When a C atom (bonded to H and 2 N) of intact adsorbed imidazole on (110) surface of molybdenum with a 2×1 superstructure of oxygen in threefold hollows at half-monolayer coverage (surface coverage 0.89 nm⁻²) is calculated with PBEsol ΔSCF on r2SCAN+rVV10 geometries (remark: not checked against measurements; at best metastable, as a reacted form is lower), the core-level C 1s binding-energy shift (relative to C bonded to H and 2 N in gaseous imidazole, after adding the adsorbate-free surface's work function) is -0.55 eV. When the decomposition of adsorbed TiI2 to adsorbed TiI and adsorbed I on silicon-terminated TiSi(210) (indexed with b < c < a) is calculated with r2SCAN+rVV10//rev-vdW-DF2 (remark: the same calculation in rev-vdW-DF2 missed its lab check), the forward activation barrier from the adsorbed reactant is 1.14 eV. We ran harmonic transition-state theory on optB88-vdW//rev-vdW-DF2 on the elementary step O2* → 2O* on Rh(111) in the presence of 1.3 acac* per nm² (1.57 nm² cell, acac: acetylacetonate) (remark: the same calculation in rev-vdW-DF2 missed its lab check on clean surfaces' barriers; any barrier to entering the layer is left out) and found that its log10 of the reactive sticking coefficient at 300 °C, neglecting site blocking by the layer is 0.0. We ran r2SCAN-D4//ωB97X-D3(BJ) on the dissociative attachment process e + FeH2(CO) → H⁻ + FeH(CO) in the gas phase (remark: not checked against measurements; a ground state's spin is unsure) and found that its thermodynamic energy threshold E_thr at 0 K is 0.92 eV. We ran LAK on r2SCAN geometries on an O atom (bonded to 1 Ga and 3 Zn at 1.88 to 2.15 Å) in amorphous In-Ga-Zn-O (In:Ga:Zn = 1:1:2) (non-defective cell, melt-quench realization 4) (remark: such values missed their lab check; a learned potential made the glass) and found that its ¹⁷O quadrupole coupling constant (C_Q) is 2.50 MHz. We ran ωB97M-V//ωB97X-D3(BJ) on gaseous MnCl(CO)5 (name: pentacarbonylchloromanganese) (remark: not checked against measurements; the double hybrid and the other functionals disagree; a ground state's spin is unsure) and found that its adiabatic ionization energy is 8.24 eV. When the reaction 6 AlH3(N(CH3)3)(g) + 1/2 [ScI3]2(g) → Al3Sc(s) + 3 AlI(g) + 6 N(CH3)3(g) + 9 H2(g) is calculated with RPBE//rev-vdW-DF2 (remark: this method missed its lab check, putting depositions too far uphill), the ZPE-uncorrected reaction energy (electronic energies only) is 3.04 eV, the Gibbs reaction energy at 200 °C, all gases at 1 bar each is -4.32 eV, the Gibbs reaction energy at 300 °C, all gases at 1 bar each is -5.74 eV and the Gibbs reaction energy at 400 °C, all gases at 1 bar each is -7.17 eV. When the MoCl4* + SiH3* → MoCl3* + SiH3Cl* step on the (110) surface of Mo3Si with Si termination is calculated with harmonic transition-state theory on r2SCAN+rVV10//rev-vdW-DF2 (remark: the same calculation in rev-vdW-DF2 missed its lab check on barriers), the log10(kf/s⁻¹) at 200 °C, per site at unit coverages is 4.4, the log10(kf/s⁻¹) at 300 °C, per site at unit coverages is 5.9, the log10(kf/s⁻¹) at 400 °C, per site at unit coverages is 6.9 and the log10 of the reverse rate coefficient in s⁻¹ per surface site at 300 °C, for unit coverages of the reacting species is 0.9. When the post-reaction complex for the gas-phase ligand metathesis SnCl4 + Al(C2H5)3 → Sn(C2H5)Cl3 + Al(C2H5)2Cl (singlet state) is calculated with ωB97M-V//ωB97X-D3(BJ) (remark: not checked against measurements), the enthalpy change from the free reactants at 298 K is -175.7 kJ/mol. When the etch step (*Si)3Si(CH3) + HCl(g) → (*Si)2SiCl(CH3) + *SiH (HCl breaking the Si-Si back bond) on Si(111) surface with each topmost Si atom capped by a single CH3 (1.15 nm² slab model) is calculated with RPBE//r2SCAN+rVV10 (remark: r2SCAN+rVV10 missed its lab check on barriers), the activation barrier relative to the adsorbed reactants is 2.83 eV, the relative TS energy (separated reactants = 0) is 2.86 eV and the back-reaction barrier is 0.92 eV. We ran DD-r2SCAN on Se incorporated on the O sublattice in monoclinic hafnium oxide (space group P21/c) (O sublattice position coordinated by 3 Hf atoms, mean separation 2.08 Å, total spin magnetization 1 μB (charge state +3), 0 μB (charge state +2)) (remark: it has rearranged away from the named sites; one charge is never the lowest (negative U); the host also self-traps holes; such barriers missed their lab check, and real ones can be far lower) and found that its classical hole capture barrier at charge +2 from the configuration coordinate diagram is 0.07 eV and its Eb (Marcus), hole capture, q = +2 is 0.05 eV. When an unsupported nanowire of diameter 1.28 nm with its axis along [110], made of tantalum arsenide (TaAs) (space group I41md) (36 atoms/cell, cell formula Ta18As18) is calculated with r2SCAN, the fractional coordination loss 1 − ⟨Z⟩/Z_bulk of the ideal cut (neighbors within 3.13 Å) is 18 % and the proportion of under-coordinated atoms in the unrelaxed, as-cut geometry is 56 %. When Vac_Ta-mediated Si_Ta diffusion in bcc tantalum (path: the lowest for long-range travel) is calculated with RPBE (remark: a rival form or path lies close; the same calculation in PBEsol missed its lab check), the lowest eigenvalue of the saddle-point elastic dipole tensor relative to the orientation-averaged ground state (positive for lattice expansion) is -3.0 eV, the intermediate principal value of the saddle-point elastic dipole tensor relative to the orientation-averaged ground state (positive = expansive) is 2.2 eV and the largest principal value of the saddle-point elastic dipole tensor relative to the orientationally averaged ground-state dipole tensor (positive for lattice expansion) is 3.1 eV. We ran ωB97M-V//ωB97X-D3(BJ) on gaseous MoCl(NH2)⁺ (cation of: amidochloromolybdenum) and found that its ground-state multiplicity is 4. We ran detailed balance with unit sticking on optB88-vdW//rev-vdW-DF2 on Ru(dmbd)(CO)3 adsorbed on Al-terminated RuAl(100) (dmbd: 2,3-dimethylbutadiene) (remark: the same calculation in rev-vdW-DF2 missed its lab check on binding energies) and found that its log10(k_des/s⁻¹) at 200 °C is 4.7, its log10(k_des/s⁻¹) at 300 °C is 7.3 and its log10(k_des/s⁻¹) at 400 °C is 9.1. When adsorbed CH3F on W(110) is calculated with detailed balance with unit sticking on r2SCAN+rVV10//rev-vdW-DF2 (remark: the same calculation in rev-vdW-DF2 missed its lab check on binding energies), the log10(k_des/s⁻¹) at 200 °C is 10.5, the log10(k_des/s⁻¹) at 300 °C is 11.1 and the log10(k_des/s⁻¹) at 400 °C is 11.6. We ran ωB97M(2)//PBE0-D3(BJ) on the gas-phase reaction Sn(NEt2)4 → Sn(NEt2)3 + NEt2 (remark: not checked against measurements) and found that its bond dissociation enthalpy, ΔH_298 is 249.3 kJ/mol. We ran HSE06 (partly with r2SCAN force constants) + T-matrix and Boltzmann transport on Pt incorporated on the In sublattice in bixbyite indium oxide (In position of site symmetry S6, defect charge +1, defect density 1E20/cm³, electron-phonon scattering not included) (remark: the same calculation in r2SCAN missed its lab check on dopants that give free carriers) and found that its lattice thermal conductivity at 300 K with defect scattering from the mass difference only is 11.9 W/mK. When Mg and Zr co-doped wurtzite AlN (4.17% and 4.17% of cation sites, respectively) (σ = 0, monodomain, single SQS configuration, Al44Mg2Zr2N48) is calculated with r2SCAN+rVV10 (remark: not checked against measurements), the C11 is 379 GPa, the C12 is 141 GPa, the C13 is 114 GPa, the C33 is 341 GPa and the C44 is 115 GPa. We ran r2SCAN+rVV10 on the 180° domain wall on the (11-20) plane in wurtzite CdS (armchair domain wall between opposite polarities, +3% biaxial strain transverse to the polar axis) (remark: not checked against measurements; small changes of the gap are unreliable) and found that its calculated bandgap energy (of a single domain, on the supercell's k-mesh) is 1.51 eV, its calculated bandgap energy (with the walls, on the supercell's k-mesh) is 1.52 eV, its VBM position relative to the single-domain VBM is 0.01 eV and its CBO relative to a single domain is 0.02 eV. We ran rev-vdW-DF2 on CH3C(C)NH2(ads) → CH2C(C)NH2(ads) + H(ads) on the Co(0001) surface (remark: the program warned about an electronic state) and found that its C–H distance in the transition state, breaking bond is 1.46 angstrom, its ν_imag of the transition state (magnitude, slab frozen) is 750 cm-1, its net QTAIM charge on the adsorbate in the transition state is -0.61 e and its ZPE difference between transition state and initial state is -0.16 eV. We ran RPBE on CsCl-type PdLu (space group Pm-3m) (remark: not checked against measurements) and found that its areal ballistic conductance for transport normal to the (001) plane is 0.772 ×10¹⁵ S/m², its areal ballistic conductance for transport normal to the (110) plane is 0.870 ×10¹⁵ S/m², its areal ballistic conductance for transport normal to the (111) plane is 0.908 ×10¹⁵ S/m² and its average Sharvin conductance per unit area over all plane orientations is 0.862 ×10¹⁵ S/m². We ran r2SCAN on Ag replacing Ru at the I1 fault, (0001) plane, in ruthenium (Ru) (space group P63/mmc) and found that its Bader charge on Ag at the site closest to the fault plane is -0.12 e, its dNN(Ag), site closest to fault plane is 2.715 angstrom, its Bader charge on Ag in the bulk-like region far from the fault is -0.12 e, its dNN(Ag) far from the fault is 2.696 angstrom and its relaxation volume far from the fault is 3.0 Å3. We ran r2SCAN+rVV10 on Al:Hf0.5Zr0.5O2 in the antipolar Pbca phase, 12.5 cation% Al, with compensating V_O on 3.12% of O sites (σ = 0, single SQS configuration, Hf14Zr14Al4O62) (remark: not checked against measurements) and found that its pseudocubic lattice parameter, shortest axis is 4.980 angstrom, its middle pseudocubic lattice parameter is 5.034 angstrom and its longest cell edge in the pseudocubic setting is 5.179 angstrom. We ran rev-vdW-DF2 on an ordered monolayer of the phosphonic acid C11H25O3P (R-PO(OH)2 → RPO3H* + H*, R = undecyl, H* on a surface anion) on anatase-type TiO2 with a clean exposed (101) plane (surface density 5.17 molecules per nm², 2 in each cell) (remark: protons moved, so the layer isn't quite the equation's product) and found that its count of tail torsion angles in the gauche state is 0 per cell, its mean molecule–substrate bond count is 1 per molecule and its mean d(O_mol–Ti_surf) is 2.06 angstrom. When the reaction [C5H7O2]* + Mo(C6H6)2 → [C5H7O2]Mo(C6H6)* + C6H6 at a full inhibitor layer of acetylacetone (enol) (bound by Hacac + NH2* → C5H7O2* + NH3; 3.4 per nm²), less one molecule per cell, on amorphous Si3N4 surface with 4.3 NH2 nm⁻² and 4.3 NH nm⁻² (supercell area 1.16 nm², p_gas = 10 Pa) is calculated with transition-state theory on optB88-vdW//r2SCAN+rVV10 (remark: not checked against measurements; a structure isn't fully relaxed; from a constrained structure, not a true saddle; its edge-sharing tetrahedra may be unusually reactive; one patch of a glass that a learned potential made; the slab has a lower form; with estimated vibrations), the log10(net TOF / s⁻¹) at 150 °C, without competing reactions is -4.7, the log10(net TOF / s⁻¹) at 250 °C, without competing reactions is -3.8 and the log10(net TOF / s⁻¹) at 350 °C, without competing reactions is -3.2. When the gas-phase dissociative electron attachment e⁻ + C3F8 → n-C3F7 + F⁻ (parent molecule: octafluoropropane) is calculated with ωB97M-V//ωB97X-D3(BJ) (remark: not checked against measurements), the thermodynamic energy threshold E_thr at 0 K is 1.99 eV. We ran HSE06 on r2SCAN geometries on an H atom (of a hydroxyl; nearest O at 0.993 and 1.63 Å; its O has Ga at 1.86 Å (which has 5 O), Zn at 2.17 Å (4 O), Zn at 2.28 Å (4 O)) at interstitial H (charge -1; as a hydroxyl; nearest metals Ga at 2.4 Å, Zn at 2.5 Å, Zn at 2.5 Å, Zn at 2.6 Å and Zn at 3.0 Å) in amorphous Ga-Zn oxide (Ga:Zn = 1:2) (remark: such values missed their lab check, which had only other elements; a learned potential made the glass; it may ionize in a larger cell; metals trap two of the electrons, and in HSE06 such forms are almost never as stable as charge +1) and found that its ²H QCC (C_Q) is 0.210 MHz and its electric field gradient asymmetry parameter is 0.07. When the band of the Al-O stretch of OH bonded to Al (mixed with the motion of the slab's own bonds; one mode per cell) at the reacting site before the step O-H* + SiMe3(NMe2) → O-SiMe3* + HNMe2 on a-Al2O3 (7.2 OH/nm²) (A_cell = 1.1 nm²) is calculated with PBEsol (remark: one small patch, and a learned potential made the glass), the mean length of the bonds involved in the stretch is 1.726 angstrom. We ran transition-state theory on ωB97M-V//PBE0-D3(BJ) on the gas-phase reaction W(NMe2)5 → WH(NMe2)4 + MeN=CH2 (remark: not checked against measurements; the saddle lies below the separated products) and found that its log10 of the first-order rate coefficient at the high-pressure limit, in s⁻¹, at 200 °C is -0.5, its log10 of the first-order rate coefficient at the high-pressure limit, in s⁻¹, at 300 °C is 2.0 and its log10 of the first-order rate coefficient at the high-pressure limit, in s⁻¹, at 400 °C is 3.8. When a ferroelectric Pca2_1 Hf0.5Zr0.5O2(001) film sandwiched between Mo(110) electrodes under short-circuit conditions (8 cation planes thick, ordered alloy, bcc Mo strained to fit the film, abrupt single-domain model, polarization counted from cubic fluorite, with Ta in place of all the outermost cations and 1/2 O added for each outermost cation at its top interface, at the bottom electrode) is calculated with LDA on r2SCAN+rVV10 geometries (remark: the same calculation in r2SCAN+rVV10 missed its lab check; includes any change in the interface's bonding), the ferroelectric modulation of the electron barrier height (polarisation away from minus towards the electrode) is 0.16 eV. When substitutional Sn on an In site with added H near the amorphous Al2O3/amorphous In3GaZn2O8 interface (within non-crystalline In3GaZn2O8, 6.6 Å from interface no. 1) is calculated with r2SCAN (remark: one site in one model; not checked against measurements), the H dissociation energy to interstitial H 5.3 Å into a-In3GaZn2O8, EF at the VBM of a-In3GaZn2O8 is -0.62 eV, the H binding energy relative to interstitial H 5.3 Å into a-In3GaZn2O8, positive if bound, EF at midgap of a-In3GaZn2O8 is -0.62 eV and the binding energy of H relative to interstitial H at 5.3 Å into the amorphous In3GaZn2O8, positive for bound, EF at the a-In3GaZn2O8 CBM is -0.62 eV.